wurtzite AlN with Ti on 4.17% of the cation sites and C on 4.17% of the anion sites, stress-free, one quasi-random Al46Ti2C2N46 cell by DFT-LDA → open-circuit LA velocity along c, v_L^D 10.63 km s⁻¹
boron- and yttrium-codoped wurtzite AlN, with 4.17% and 4.17% of cation sites occupied, respectively, 0 GPa, Al44B2Y2N48 quasirandom supercell, single configuration by r2SCAN+rVV10 → open-circuit LA velocity along c, v_L^D 10.73 km s⁻¹
magnesium- and titanium-codoped wurtzite GaN, with 16.7% and 16.7% of cation sites occupied, respectively, (0001)-oriented film at 0% biaxial strain, single Ga32Mg8Ti8N48 special quasirandom structure by r2SCAN+rVV10 (remark: not checked against measurements) → open-circuit LA velocity along c, v_L^D 7.67 km s⁻¹
wurtzite ZnO doped with 50% Mg on the cation sites, (0001)-oriented film at +3% biaxial strain, single Zn24Mg24O48 special quasirandom structure by r2SCAN+rVV10 (remark: not checked against measurements) → open-circuit LA velocity along c, v_L^D 6.13 km s⁻¹
wurtzite Al0.67Sc0.33N doped with 16.7% Lu on the cation sites, 0 GPa, Al24Sc16Lu8N48 quasirandom supercell, single configuration by r2SCAN meta-GGA → open-circuit LA velocity along c, v_L^D 6.87 km s⁻¹
wurtzite GaN with Be on 12.5% of the cation sites and Si on 12.5% of the cation sites, stress-free, one quasi-random Ga36Be6Si6N48 cell by DFT-LDA (remark: not checked against measurements) → open-circuit LA velocity along c, v_L^D 8.50 km s⁻¹
wurtzite Al0.75Sc0.25N doped with 8.33% La on the cation sites, (0001)-oriented film at -2% biaxial strain, single Al32Sc12La4N48 special quasirandom structure by r2SCAN meta-GGA (remark: not checked against measurements) → open-circuit LA velocity along c, v_L^D 8.61 km s⁻¹
lithium- and phosphorus-codoped wurtzite GaN, with 8.33% and 8.33% of cation sites occupied, respectively, 0 GPa, Ga40Li4P4N48 quasirandom supercell, single configuration by DFT-LDA (remark: not checked against measurements) → open-circuit LA velocity along c, v_L^D 7.55 km s⁻¹
magnesium- and vanadium-codoped wurtzite AlN, with 25% and 12.5% of cation sites occupied, respectively, 0 GPa, Al30Mg12V6N48 quasirandom supercell, single configuration by DFT (PBEsol) (remark: the gap is narrow, which makes responses unsure) → open-circuit LA velocity along c, v_L^D 8.81 km s⁻¹
magnesium- and silicon-codoped wurtzite AlN, with 8.33% and 8.33% of cation sites occupied, respectively, (0001)-oriented film at +2% biaxial strain, single Al40Mg4Si4N48 special quasirandom structure by DFT (PBEsol) (remark: not checked against measurements) → open-circuit LA velocity along c, v_L^D 10.10 km s⁻¹
wurtzite ZnO doped with Ga (8.33% of cation sites), charge-compensated by cation vacancies (4.17% of cation sites), 0 GPa, Zn42Ga4O48 quasirandom supercell, single configuration by DFT-LDA (remark: not checked against measurements) → open-circuit LA velocity along c, v_L^D 6.25 km s⁻¹
zinc- and silicon-codoped wurtzite Al0.75Sc0.25N, with 4.17% and 4.17% of cation sites occupied, respectively, 0 GPa, Al32Sc12Si2Zn2N48 quasirandom supercell, single configuration by DFT-LDA → open-circuit LA velocity along c, v_L^D 8.94 km s⁻¹